Simulation summary

Ti4Nb3VN8 (space group Cm, #8), Mo_Ti (site 3 of 4), 1 in every 12 substituted by PBEsol -> substitution energy 3.17 eV
TiNb2Mn3 (space group P4/mmm), (110) surface, 4.2 Å film by PBEsol -> net magnetic moment μ 0.61 μB per atom